DFT results

[r2SCAN+rVV10] (101) face of α-cristobalite (SiO₂) bearing 4.9 single silanols (≡Si–OH) per square nanometre, reaction Ga-O-H* + SiMe3(NMe2) → Ga-O-SiMe3* + HNMe2 (next cycle's ligand exchange; following O-H* + GaMe3 → O-GaMe2* + CH4 and then O-GaMe2* + H2O → O-GaMe(OH)* + CH4 and then O-GaMe(OH)* + H2O → O-Ga(OH)2* + CH4; the grafted Ga is bonded to one O and one OH of the surface), in-plane supercell area of 1.63 nm² (remark: the starting surface has a lower form): shift in the cell's dipole toward the vacuum after the step and purge of any gaseous product, referenced to the pre-step surface = 0.14 e Å